InGaZnO4 in P2/m, W on In's site next to Zn on Ga's site, with its cations ordered, on the In site with 6 O neighbours at a mean 2.19 Å, net spin 0 μB at charge +2 and 1 μB at charge +1 by DD-r²SCAN → mass-weighted displacement ΔQ between charge states +2 and +1 7.24 amu^½ Å, maximum ionic displacement between the +2 and +1 charge states 0.51 Å
(101)-oriented alpha-cristobalite SiO2 with 4.9 Q3 Si-OH surface sites per nm², band of the bend of OH bonded to Si (mixed with the Si-O stretch of OH bonded to Si; motion of the slab's own bonds; the higher in wavenumber of 2 such; one mode per cell) at the reacting site before the step O-SiMe3* + [AlMe2(OiPr)]2 → O-Al2Me3(OiPr)2* + SiMe4 (earlier: SiMe3(NMe2) binds at O-H and loses NMe2 as HNMe2), cell area 1.6 nm² by PBEsol (remark: not checked against measurements) → infrared intensity per cell for polarization perpendicular to the surface 12 km/mol
a-In-Zn-O (cation ratio In:Zn = 1:3), Zn atom (bonded to 4 O at 1.91 to 2.01 Å), pristine, quenched model 6 by r²SCAN with semicore states (remark: such values missed their lab check; a learned potential made the glass) → ⁶⁷Zn quadrupole coupling constant (C_Q) -19.5 MHz
bare Ir(111), band of the bend of CH bonded to two C and Ir (mixed with the C-C stretch of CH bonded to two C and Ir; bend of CH bonded to two C and Ru; the 3rd highest in wavenumber of 5 such; 2 modes per cell) at the reacting site after the step RuCp2 → Ru(C5H5)* + C5H5*, 1.0 nm² cell by r²SCAN+rVV10 (remark: such values missed their lab check in r2SCAN+rVV10; the product may have lower forms) → harmonic wavenumber of the lowest mode in the band 1056 cm⁻¹, harmonic vibrational frequency of the band's highest mode 1065 cm⁻¹